First-principles data

Compound, Case, Functional, Remark, Relative energy ΔE referenced to 0.375 perovskite SrTiO₃ and 0.625 perovskite SrZrO₃ [meV per formula unit]
Ti-site-substituted SrTiO₃ in the perovskite structure (5 Zr per 8 f.u.), "one quasi-random cell, stress-free", HSE06 on r2SCAN+rVV10 geometries, not checked against measurements, 70.8